DFT results

Q: What does HSE06 give for interstitial Ga near the interface of amorphous HfO2 on amorphous InGaZn4O7 (4.0 Å into the amorphous InGaZn4O7 from interface 2, bonded to 5 O at charge +3) (remark: one site in one model; shallow levels aren't counted; includes a wider rearrangement of the stack)?
A: The stable charge across the gap of amorphous InGaZn4O7 is 3 e.